First-principles data

compound, case, method, remark, ¹⁷O NMR quadrupolar coupling parameter C_Q [MHz]
InGaZnO4 in a low-density amorphous state at 5.24 g/cm³, "O atom (bonded to 1 In, 1 Ga and 1 Zn at 1.82 to 2.05 Å) (the lower in coupling of 2 such), non-defective cell, melt-quench realization 5", HSE06 on r2SCAN geometries, "such values missed their lab check; a learned potential made the glass; the sign means little, as η is near 1", -4.38